DFT results

r2SCAN, from the optical spectrum run on Ta3In (Pm-3n) finished: Drude plasma frequency = 4.52 eV